First-principles data

1. amorphous InGaZnO4 of low density (4.75 g/cm³), O atom (bonded to 1 In, 1 Ga and 2 Zn; 3.98 Å from the defect) at interstitial H (charge -1; as H on metal; nearest metals Ga at 1.7 Å, Zn at 1.8 Å, Ga at 3.1 Å, In at 3.4 Å and In at 3.5 Å): LAK on r²SCAN geometries (remark: such values missed their lab check; a learned potential made the glass; usually not the lowest form at this charge) C_Q (e²qQ/h) of ¹⁷O -4.15 MHz